## monoclinic Ga2AlInP4 (Cm)
r²SCAN results
heat of formation: -0.34 eV per atom

## cubic ScMoFe4 (F-43m)
GGA-PBEsol results
heat of formation: -0.09 eV per atom